Calculations on the complex formed by aluminum-site silicon and an aluminum-site vacancy (Si_Al–V_Al) in corundum (Al2O3) (charge +1, spin 3/2, about C3 symmetry, nucleus: Al with 6 O at 1.82 to 2.00 Å, 1.93 Å from the atom with the most spin, mean of 3 alike) with HSE06 (remark: the ground state is unsure; the isotropic part lacks core polarization) yield an isotropic ²⁷Al hyperfine coupling a of -8.25 MHz and an axial ²⁷Al hyperfine coupling b (A∥ = a + 2b) of 0.46 MHz.